Task: estimate the r2SCAN+rVV10 result for Sn3(P2O7)2 (space group P-1, triclinic).
Answer: elastic constant (C24) 3.5 GPa, elastic constant (C25) -0.3 GPa, elastic constant (C26) -9.7 GPa, elastic constant (C34) 7.4 GPa, elastic constant (C35) 3.1 GPa and elastic constant (C36) -4.9 GPa